{"compound": "reaction Ru(Me-amd)2(CO)* → Ru(Me-amd)(CO)* + Me-amd* on Ru(10-11)", "system": "Me-amd: N,N'-dimethylacetamidinate", "method": "RPBE//rev-vdW-DF2", "activation barrier from the adsorbed reactant [eV]": 0.41}
{"compound": "the reaction SiH3* → SiH2* + H* on Mo(321)", "method": "rev-vdW-DF2", "remark": "this method missed its lab check", "activation barrier from the adsorbed reactant [eV]": 0.09}
{"compound": "the reaction Rh(acac)(CO)2* → Rh(CO)2* + acac* on Rh(211)", "system": "acac: acetylacetonate", "method": "rev-vdW-DF2", "remark": "this method missed its lab check", "activation barrier from the adsorbed reactant [eV]": 0.33, "energy of the transition state relative to the gas-phase reactant [eV]": -3.79}
{"compound": "Ir(acac)2 → Ir(acac) + acac (all species adsorbed on Ir(111))", "system": "acac: acetylacetonate", "method": "r2SCAN+rVV10//rev-vdW-DF2", "remark": "the same calculation in rev-vdW-DF2 missed its lab check; the barrier may be too low, as DFT didn't follow the whole path; DFT didn't follow the whole path; the saddle is mainly another motion than the bond's breaking", "activation barrier from the adsorbed reactant [eV]": 1.04}
{"compound": "CH3CH2CH2CH3* dissociation to CH3CH2CH2CH2* and H* on Mo/Si-terminated t-MoSi2(110)", "method": "optB88-vdW//rev-vdW-DF2", "remark": "the same calculation in rev-vdW-DF2 missed its lab check", "activation barrier from the adsorbed reactant [eV]": 1.08, "energy of the transition state relative to the gas-phase reactant [eV]": 0.45}
{"compound": "SiH2OC(CH3)(CHC(CH3)(O))* → acac* + SiH2* on the Si-terminated (011) surface of MnP-type RhSi (b < a < c)", "system": "acac: acetylacetonate", "method": "rev-vdW-DF2", "remark": "this method missed its lab check", "activation barrier from the adsorbed reactant [eV]": 1.18}
{"compound": "B2(a) → 2 B(a), IrAl(110), Al/Ir termination", "method": "rev-vdW-DF2", "remark": "this method missed its lab check", "activation barrier from the adsorbed reactant [eV]": 1.16}
{"compound": "Ta(CH3OH)(CH3O)(NH)* → Ta(CH3O)(NH)* + CH3OH* on the N-terminated ε-TaN(10-11) surface", "method": "r2SCAN+rVV10//rev-vdW-DF2", "remark": "the same calculation in rev-vdW-DF2 missed its lab check", "activation barrier from the adsorbed reactant [eV]": 0.70}
{"compound": "dissociation of adsorbed CH3O into adsorbed CH3 and O on the Al/Rh-terminated RhAl(110) surface", "method": "rev-vdW-DF2", "remark": "this method missed its lab check", "activation barrier from the adsorbed reactant [eV]": 1.32}
{"compound": "reaction Co(tmeda)(C2H5)Cl* → Co(tmeda)(C2H4)Cl* + H* on Al/Co-terminated CoAl(110)", "system": "tmeda: tetramethylethylenediamine", "method": "rev-vdW-DF2", "remark": "this method missed its lab check; the program warned about an electronic state", "activation barrier from the adsorbed reactant [eV]": 0.27}
{"compound": "dissociation of H from adsorbed BHOC(CH3)(CHC(CH3)(O)), leaving BOC(CH3)(CHC(CH3)(O))* with H* also adsorbed, at Co(0001)", "method": "optB88-vdW//rev-vdW-DF2", "remark": "the same calculation in rev-vdW-DF2 missed its lab check", "activation barrier from the adsorbed reactant [eV]": 0.34}
{"compound": "reaction SiHCH3* → CH3* + SiH* on Si/Ti-terminated C54-TiSi2(131) (axes a < b < c)", "method": "optB88-vdW//rev-vdW-DF2", "remark": "the same calculation in rev-vdW-DF2 missed its lab check", "activation barrier from the adsorbed reactant [eV]": 0.76}
{"compound": "dissociation of adsorbed CH3NCH2 into adsorbed CH3NCH and H on the Al/Sc-terminated Al3Sc(111) surface", "method": "optB88-vdW//rev-vdW-DF2", "remark": "the same calculation in rev-vdW-DF2 missed its lab check", "activation barrier from the adsorbed reactant [eV]": 0.63, "energy of the transition state relative to the gas-phase reactant [eV]": -1.43}